Computed values

Cl substituting for Te (site 1 of 5) in Hf3ZrSe3Te5 (P3m1) (1 in 20) was studied in r²SCAN+D3(BJ), where its unit cell dimension a equals 3.880 Å, its unit-cell edge length c equals 26.30 Å, its doped-site bond distance d$_{avg}$, averaged over the 3 nearest neighbours equals 2.710 Å and its ΔV/V (per-atom volumes) equals -0.760 %.
Within r2SCAN, a substitutional Zn impurity at the Ru site (Zn$_\text{Ru}$) in NbRu$_2$Al (No. 225) (1/16 substitution) is found to have a unit cell dimension a of 6.160 Å, a doped-site bond distance d$_{avg}$, averaged over the 8 nearest neighbours of 2.678 Å and a ΔV/V (per-atom volumes) of 0.285 %.
Within r2SCAN, a substitutional Br impurity at the Se site (Br$_\text{Se}$) (next to 2 Cu and 2 Rh) in Cu$_2$RhSe$_4$ (No. 10) (1/16 substitution) is found to have a unit cell dimension a of 6.082 Å, a b lattice parameter of 3.795 Å, a unit-cell edge length c of 6.726 Å, a doped-site bond distance d$_{avg}$, averaged over the 4 nearest neighbours of 2.675 Å and a ΔV/V (per-atom volumes) of 2.864 %.
In2GaAs3 (Cmc21) was studied in HSE06, where its unit cell dimension a equals 4.205 Å, its b lattice parameter equals 21.92 Å, its unit-cell edge length c equals 6.915 Å, its ρ$_{calc}$ equals 5.462 g cm⁻³, its ⟨d$_{NN}$⟩ equals 2.549 Å and its shortest interatomic distance d$_{min}$ equals 2.464 Å.
Within PBEsol, Lu substituting for Er in ErAuCu4 (F-43m) (1 in 4) is found to have a unit cell dimension a of 6.992 Å, a doped-site bond distance d$_{avg}$, averaged over the 16 nearest neighbours of 2.919 Å and a ΔV/V (per-atom volumes) of -0.485 %.
A substitutional Zn impurity at the Ga site (Zn$_\text{Ga}$) in gallium niobate (No. 82) (1/4 substitution) was studied in PBEsol, where its unit cell dimension a equals 5.997 Å, its unit-cell edge length c equals 8.474 Å, its doped-site bond distance d$_{avg}$, averaged over the 4 nearest neighbours equals 1.897 Å and its ΔV/V (per-atom volumes) equals 1.736 %.
Within PBEsol, a substitutional Gd impurity at the Ba site (Gd$_\text{Ba}$) in K2NiF4-type Ba$_2$ZrO$_4$ (1/10 substitution) is found to have a unit cell dimension a of 4.178 Å, a unit-cell edge length c of 13.11 Å, a doped-site bond distance d$_{avg}$, averaged over the 9 nearest neighbours of 2.707 Å and a ΔV/V (per-atom volumes) of -1.362 %.
Within r2SCAN, Hf$_2$Pt$_9$In (No. 123) is found to have a unit cell dimension a of 4.009 Å, a unit-cell edge length c of 12.02 Å, a ρ$_{calc}$ of 19.15 g cm⁻³, a ⟨d$_{NN}$⟩ of 2.799 Å and a Hf–neighbour distance averaged over the 12 closest atoms of 2.821 Å.